First-principles data

r2SCAN-D4//ωB97X-D3(BJ) gives the precursor complex in the gas-phase ligand metathesis of WOF4 with SiCl(CH3)3 giving WOClF3 and SiF(CH3)3 (multiplicity: singlet) (remark: not checked against measurements) an enthalpy at 298 K relative to the separated reactants of -42.8 kJ/mol. HSE gives Y on Mo's site beside a vacancy of Se in free-standing monolayer 2H-MoSe2 (remark: such values missed their lab check) a transition level above valence band (-1/-2) of 1.81 eV, a transition level below conduction band (-1/-2) of 0.16 eV and a transition level relative to the vacuum level (-1/-2) of -3.91 eV. LAK on r2SCAN geometries gives a Ga atom (bonded to 4 O; to 5 O without the defect; 2.80 Å from the defect) at an O vacancy (charge 0; the missing O was bonded to 1 In and 2 Ga; nearest metals Ga at 1.6 Å, In at 1.7 Å, Ga at 2.8 Å, Ga at 3.2 Å and Ga at 3.6 Å) in amorphous mixed oxide of indium, gallium and zinc in the atomic proportions 2:3:1 (remark: such values missed their lab check; a learned potential made the glass; includes a lasting rearrangement of the glass) a quadrupole coupling C_Q of ⁷¹Ga of -16.4 MHz. GGA-PBEsol gives vacancy-mediated Ti diffusion on the Al sublattice in zinc-blende AlAs (path: the lowest for long-range travel, charge -2) (remark: not checked against measurements) a migration barrier of 1.44 eV, a migration volume (positive if pressure raises the barrier) of -3.8 Å³, a slope of the migration barrier with tensile biaxial strain in the (001) plane (minimum over orientations) of -12 meV/%, a slope of the migration barrier with tensile biaxial strain in the (001) plane (maximum over orientations) of 75 meV/%, a slope of the migration barrier with tensile strain under uniaxial stress along [110] (minimum over orientations) of -22 meV/% and a slope of the migration barrier with tensile strain under uniaxial stress along [110] (maximum over orientations) of 62 meV/%.